Computed values

[ωB97X-D3(BJ)] gaseous Co(SiH3)(CO)3⁺, doublet, cation of: tricarbonyl(silyl)cobalt: zero-point energy = 1.373 eV
[ωB97X-D3(BJ)] gaseous Ru(EtCp), name: (ethylcyclopentadienyl)ruthenium: zero-point energy = 3.801 eV
[ωB97X-D3(BJ)] gaseous MgH2⁺, doublet, in loosely held pieces, cation of: magnesium dihydride: zero-point energy = 0.317 eV
[ωB97X-D3(BJ)] gaseous RuCpCl(CO), name: carbonylchloro(cyclopentadienyl)ruthenium: zero-point energy = 2.593 eV
[ωB97X-D3(BJ)] gaseous RuCl(CO)⁻, triplet, anion of: carbonylchlororuthenium: zero-point energy = 0.236 eV, min. harmonic vib. freq. = 66 cm-1, maximum harmonic vibrational wavenumber = 1912 cm-1
[ωB97X-D3(BJ)] gaseous CrO⁻, sextet, anion of: chromium monoxide (remark: a ground state's spin is unsure): zero-point energy = 0.052 eV, ωe = 845 cm-1
[ωB97X-D3(BJ)] gaseous Mo(EtCp)(CO)2⁺, singlet, rearranged, cation of: dicarbonyl(ethylcyclopentadienyl)molybdenum (remark: a ground state's spin is unsure): zero-point energy = 4.340 eV
[ωB97X-D3(BJ)] gaseous PH2(OtBu), name: (tert-butoxy)phosphine: zero-point energy = 3.952 eV
[ωB97X-D3(BJ)] gaseous PtBr(CO)2⁺, singlet, cation of: bromodicarbonylplatinum: zero-point energy = 0.484 eV, min. harmonic vib. freq. = 51 cm-1, maximum harmonic vibrational wavenumber = 2332 cm-1
[ωB97X-D3(BJ)] gaseous TeS, name: tellurium monosulfide: zero-point energy = 0.033 eV, ωe = 530 cm-1
[ωB97X-D3(BJ)] gaseous Zn(EtCp)2, name: bis(ethylcyclopentadienyl)zinc: zero-point energy = 7.652 eV
[ωB97X-D3(BJ)] gaseous MoO2Cl(NEt2), name: chloro(diethylamido)dioxomolybdenum: zero-point energy = 4.047 eV
[ωB97X-D3(BJ)] gaseous SiH2Et, name: ethyldihydridosilicon: zero-point energy = 2.205 eV
[ωB97X-D3(BJ)] gaseous HfCp(NH2), name: amido(cyclopentadienyl)hafnium: zero-point energy = 2.924 eV
[ωB97X-D3(BJ)] gaseous SnMe2(vinyl)⁻, singlet, anion of: dimethyl(vinyl)tin: zero-point energy = 3.017 eV
[ωB97X-D3(BJ)] gaseous BCl3(NH3)⁻, doublet, in loosely held pieces, anion of: amminetrichloroboron (remark: the ion is at best metastable): zero-point energy = 1.155 eV, min. harmonic vib. freq. = 65 cm-1, maximum harmonic vibrational wavenumber = 3582 cm-1
[ωB97X-D3(BJ)] gaseous PbOCl2, name: dichlorooxolead: zero-point energy = 0.110 eV
[ωB97X-D3(BJ)] gaseous ZrHCl3⁻, doublet, anion of: trichlorohydridozirconium: zero-point energy = 0.226 eV, min. harmonic vib. freq. = 70 cm-1, maximum harmonic vibrational wavenumber = 1572 cm-1
[ωB97X-D3(BJ)] gaseous TaCl3Br2⁻, doublet, anion of: dibromotrichlorotantalum: zero-point energy = 0.138 eV, min. harmonic vib. freq. = 46 cm-1, maximum harmonic vibrational wavenumber = 370 cm-1
[ωB97X-D3(BJ)] gaseous MoCp2Br⁻, singlet, anion of: bromobis(cyclopentadienyl)molybdenum: zero-point energy = 4.618 eV
[ωB97X-D3(BJ)] gaseous Zr(CH2tBu)Cl3, name: trichloro(neopentyl)zirconium: zero-point energy = 4.156 eV
[ωB97X-D3(BJ)] gaseous RhH(CO)3⁺, doublet, cation of: tricarbonylhydridorhodium: zero-point energy = 0.882 eV, min. harmonic vib. freq. = 74 cm-1, maximum harmonic vibrational wavenumber = 2337 cm-1
[ωB97X-D3(BJ)] gaseous InH3(NCMe)⁻, doublet, in loosely held pieces, anion of: (acetonitrile)trihydridoindium: zero-point energy = 1.681 eV
[ωB97X-D3(BJ)] gaseous MoO2(OMe)2⁻, doublet, anion of: dimethoxodioxomolybdenum: zero-point energy = 2.413 eV